At the HSE06 level, an oxygen–hydrogen defect pair (Oᵢ–Hᵢ) in m-HfO₂ (charge 0, spin 1/2, about C1 symmetry, nucleus: Hf with 7 O at 2.03 to 2.26 Å, 2.19 Å from the atom with the most spin) (remark: this charge is never the stable one; the isotropic part lacks core polarization) shows a principal component of A(¹⁷⁷Hf) with the smallest absolute value of -12.5 MHz, an intermediate-magnitude principal value of the ¹⁷⁷Hf hyperfine tensor of -13.1 MHz and a ¹⁷⁷Hf principal hyperfine coupling constant (largest in magnitude) of -14.8 MHz.